formula  space group  method  incompressibility [GPa]  experimental value
tetragonal GePd8S  P-4, no. 81  r²SCAN+rVV10  171  -
germanium-I  -  r²SCAN+rVV10  74  bulk modulus = 75.8 GPa
monoclinic In4NaRh5  C2/m, no. 12  PBEsol  151  -
monoclinic Al2H2Ni13O32Zn15  Cm, no. 8  r²SCAN+U  184  -